First-principles data

| compound | space group | functional | remark | energy of mixing from PbO2 and PbS2 in the Pbcn structure [meV/atom] |
|---|---|---|---|---|
| Pb$_4$S$_7$O | P1 | rev-vdW-DF2 | doubtful: it includes the strain energy of another functional's geometry | -6.345 |
| PbSO | P21212 | GAM | doubtful: it includes the strain energy of another functional's geometry | 35.69 |